DFT results

Compound  Case  Theory  Remark  Result
H-terminated Si(111) (one H per surface Si atom)  etch step (*Si)SiBr3 + H2O(g) → *SiH + SiBr3(OH)(g) (H2O breaking the last Si-Si back bond), periodic slab with a lateral area of 1.15 nm²  transition-state theory on HSE06-D3(BJ)//r²SCAN+rVV10 with a ωB97M-V cluster correction  r2SCAN+rVV10 missed its lab check on barriers  log10 of the elementary-step rate per free surface site in s⁻¹ from the gas at p = 1 Torr and T = 25 °C -27.6; log10 of the elementary-step rate per free surface site in s⁻¹ from the gas at p = 1 Torr and T = 250 °C -14.8; log10 of the elementary-step rate per free surface site in s⁻¹ from the gas at p = 1 Torr and T = 600 °C -7.8; base-10 logarithm of the first-order rate constant in s⁻¹ for reaction of the adsorbed reactant at 25 °C -21.6; base-10 logarithm of the first-order rate constant in s⁻¹ for reaction of the adsorbed reactant at 250 °C -8.0
(101) surface of α-cristobalite SiO2 with 4.9 fluorine atoms per square nanometer  etch step (*O)3SiF + CH3F(g) → (*O)2SiF2 + *OCH3 (CH3F breaking the Si-O back bond), periodic slab with a lateral area of 1.63 nm²  transition-state theory on HSE06-D3(BJ)//r²SCAN+rVV10 with a ωB97M-V cluster correction  r2SCAN+rVV10 missed its lab check on barriers  log10 of the elementary-step rate per free surface site in s⁻¹ from the gas at p = 1 Torr and T = 25 °C -41.4; log10 of the elementary-step rate per free surface site in s⁻¹ from the gas at p = 1 Torr and T = 250 °C -22.5; log10 of the elementary-step rate per free surface site in s⁻¹ from the gas at p = 1 Torr and T = 600 °C -12.1; base-10 logarithm of the first-order rate constant in s⁻¹ for reaction of the adsorbed reactant at 25 °C -35.4; base-10 logarithm of the first-order rate constant in s⁻¹ for reaction of the adsorbed reactant at 250 °C -15.2
dimerized Si0.5Ge0.5(100)-(2×1) with all dimer atoms singly capped by hydrogen  etch step (*Ge)(*Si)Si(OH)2 + H2O(g) → (*Ge)Si(OH)3 + *SiH (H2O breaking the Si-Si back bond; once the site has reacted with 1 H2O), at the Si that starts bonded to O at 1.64, O at 1.65, Si at 2.36 and Ge at 2.41 Å, whose 2.36 Å bond breaks, 1.22 nm² cell  transition-state theory on HSE06-D3(BJ)//r²SCAN+rVV10 with a ωB97M-V cluster correction  r2SCAN+rVV10 missed its lab check on barriers; one random arrangement of the alloy  log10 of the elementary-step rate per free surface site in s⁻¹ from the gas at p = 1 Torr and T = 25 °C -13.6; log10 of the elementary-step rate per free surface site in s⁻¹ from the gas at p = 1 Torr and T = 250 °C -7.0; log10 of the elementary-step rate per free surface site in s⁻¹ from the gas at p = 1 Torr and T = 600 °C -3.4; base-10 logarithm of the first-order rate constant in s⁻¹ for reaction of the adsorbed reactant at 25 °C -9.8; base-10 logarithm of the first-order rate constant in s⁻¹ for reaction of the adsorbed reactant at 250 °C -0.5; base-10 logarithm of the first-order rate constant in s⁻¹ for reaction of the adsorbed reactant at 600 °C 4.4